With SevenNet-0 (machine-learned potential), we obtain for Yb2H3Br (#164) (remark: without LO-TO splitting) a highest phonon wavenumber at q = 0 (without LO–TO splitting) of 968 cm-1. With SG4, we obtain for MgB2GeN4 (I-42m) (remark: without LO-TO splitting) a highest phonon wavenumber at q = 0 (without LO–TO splitting) of 927 cm-1. Calculations on PaAsTe (#129) with PBEsol (remark: without LO-TO splitting) yield a highest phonon wavenumber at q = 0 (without LO–TO splitting) of 189 cm-1. With PBEsol0+SOC, we obtain for Cs2TiWN4 (#82) (remark: without LO-TO splitting) a highest phonon wavenumber at q = 0 (without LO–TO splitting) of 1139 cm-1. With PBEsol, we obtain for Al3PAsSb (#156) (remark: without LO-TO splitting) a highest phonon wavenumber at q = 0 (without LO–TO splitting) of 425 cm-1. With PBEsol, we obtain for GeSeS (#127) (remark: without LO-TO splitting) a highest phonon wavenumber at q = 0 (without LO–TO splitting) of 466 cm-1. Calculations on ReCoSi (#189) with MACE-MPA-0 (machine-learned potential) (remark: without LO-TO splitting) yield a highest phonon wavenumber at q = 0 (without LO–TO splitting) of 395 cm-1. Calculations on CaGa2Se2Te2 (Cccm) with HISS (remark: without LO-TO splitting) yield a highest phonon wavenumber at q = 0 (without LO–TO splitting) of 282 cm-1. With r2SCAN, we obtain for CsGeBiCl6 (#149) (remark: without LO-TO splitting) a highest phonon wavenumber at q = 0 (without LO–TO splitting) of 246 cm-1. Calculations on Fe2PdCo6 (#12) with SevenNet-0 (machine-learned potential) (remark: without LO-TO splitting) yield a highest phonon wavenumber at q = 0 (without LO–TO splitting) of 243 cm-1. With rVV10, we obtain for C6H12N2S4 (P-1) (at 1 GPa) (remark: without LO-TO splitting) a highest phonon wavenumber at q = 0 (without LO–TO splitting) of 3127 cm-1. With WC, we obtain for LiIBr2 (#194) (remark: without LO-TO splitting) a highest phonon wavenumber at q = 0 (without LO–TO splitting) of 271 cm-1. With rVV10, we obtain for Ag2IrCl6 (#148) (remark: without LO-TO splitting) a highest phonon wavenumber at q = 0 (without LO–TO splitting) of 309 cm-1. Calculations on Zr4FeNiBi2 (#6) with MACE-MPA-0 (machine-learned potential) (remark: without LO-TO splitting) yield a highest phonon wavenumber at q = 0 (without LO–TO splitting) of 174 cm-1. Calculations on BeCd6Te7 (#146) with PET-OMAD-S (machine-learned potential) (remark: without LO-TO splitting) yield a highest phonon wavenumber at q = 0 (without LO–TO splitting) of 414 cm-1. Calculations on FePdPtAu5 (#25) with PBEsol (remark: not the ground state; without LO-TO splitting) yield a highest phonon wavenumber at q = 0 (without LO–TO splitting) of 190 cm-1.